crystal & space group & theory & calculated energy gap [eV] \\
\hline
Sr$_4$PSbICl & P1 & CAM-B3LYP & 4.58 \\
WTaCo$_8$Al$_2$ & P3m1 & HSE06 & 0.00 \\